First-principles data

monoclinic NiCo$_2$Se$_4$ (C2/m, no. 12), (001)-oriented surface, 15.8 Å thick film; TM; density of states within about 0.2 eV of the Fermi level 0.841 states/eV per atom
TiW7 (Im-3m), neutral W vacancy (next to 2 Ti and 6 W), 32-atom cell, W-rich; r2SCAN; formation energy 4.03 eV
AuCu3-type YTl$_3$ (Pm$\bar{3}$m, no. 221), (111)-oriented surface, 5.4 Å thick film; HSE06; theoretical band gap 0.00 eV [experiment: bulk YTl3 (L1_2, Pm-3m): band gap = 0 eV (a metal, no gap)]
ordered Sn$_{0.375}$Si$_{0.125}$Ge$_{0.5}$ (Amm2, no. 38), neutral germanium monovacancy (VGe) (site 3 of 3), 32-atom simulation cell, with respect to the elemental phases; vdW-DF3-opt1 (remark: doubtful: it includes the strain energy of another functional's geometry); formation energy 1.32 eV
MgYPd5P2 (P4/mmm); MACE-MPA-0 (machine-learned potential); elastic constant C44 62.11 GPa; Poisson's ratio (Hill average) 0.325; longitudinal speed of sound in a polycrystal 4.880 km/s; transverse speed of sound in a polycrystal 2.485 km/s; elastic Debye temperature 328.3 K
Ti2Mo2Ru (I4/mmm); PET-MAD-S 1.6 (machine-learned potential); elastic constant C44 68.21 GPa; Poisson's ratio (Hill average) 0.285; longitudinal speed of sound in a polycrystal 5.729 km/s; transverse speed of sound in a polycrystal 3.142 km/s; elastic Debye temperature 418.9 K
MgZn2O3 (P3m1), Ag substituting for Zn (site 4 of 4), 1 in 16; HSE06 (remark: doubtful: it includes the strain energy of another functional's geometry); substitution energy 4.71 eV
In$_3$SbS$_6$ (P2$_1$/m, no. 11), (010)-oriented surface, 3.8 Å thick film; PBEsol; electron affinity 4.37 eV